Simulation summary

CoCuSi4(11-20) surface (space group #166), 7.7 Å slab by MACE-MPA-0 (machine-learned potential) -> surface energy σ 0.97 J m⁻²
HfZrS4 (space group #164), antimony dopant on a sulfur site (SbS) (next to 3 Hf), substituted fraction x = 1/16 by PBE+D3(BJ) -> substitution energy 3.18 eV
Sc2AlN3(100) surface (space group #36), 10.6 Å slab by PW91 -> theoretical lowest direct band-gap energy E_dir 0.880 eV
Ga3Al3AsP2Sb3 (space group P31m) by PET-MAD-S 1.6+D3(BJ) (machine-learned potential) -> shear modulus (VRH average) 35.38 GPa, Young's modulus (Voigt–Reuss–Hill average) 89.90 GPa, highest zone-center phonon frequency of the computed cell 380.6 cm-1, energy relative to the composition-weighted average of GaAlAsSb and GaAlPSb in their P3m1 forms -1.618 meV atom⁻¹, Poisson's ratio (Hill) 0.271, Vickers hardness predicted by an empirical model 5.342 GPa
TaWMo (space group #42) by PET-OMat-S (machine-learned potential) -> E_f -0.08 eV atom⁻¹
Zn2STe (space group P3m1), (11-20) surface, 6.1 Å film by DFT-LDA (remark: doubtful: it includes the strain energy of another functional's geometry) -> surface energy σ 0.37 J m⁻²
MgZnSe2 (space group R3m) by DFT-LDA -> volume 23.3 Å³/atom
Ni, (111) film, about 12 Å thick, with Pd for the outermost Ni by GGA-PBE -> work function 5.19 eV
PZT 50/50 (Pb2ZrTiO6) (space group #6), neutral oxygen vacancy (VO) (next to 2 Ti), relative to the pure elements, supercell of 30 atoms by MACE-MPA-0 (machine-learned potential) (remark: doubtful: it relaxed to a cell whose proportions differ from the given one's by over 8%) -> ΔE_f 4.64 eV
InGa2P3 (space group #8), germanium dopant on a phosphorus site (GeP) (next to 3 Ga and 1 In), in-plane biaxial strain of -3.6%, (11-20) orientation (pseudocubic {110}), 1-in-12 substitution by GGA-PBEsol (remark: doubtful: it includes the strain energy of another functional's geometry) -> substitution energy 1.43 eV
cotunnite-type calcium fluoride(010) surface, 3.6 Å slab by GGA-PBE -> theoretical energy band gap 7.42 eV [measured: bulk CaF2 (Fm-3m): band gap = 12.2 eV]
BeGeAs2 (space group #160), boron dopant on a beryllium site (BBe), substituted fraction x = 1/7 by GGA-PBE -> lattice parameter along the a axis 3.850 Å, c-axis lattice parameter 18.91 Å, average of the 4 shortest interatomic distances from the doping site 2.161 Å, ΔV_atom/V_atom -0.871 %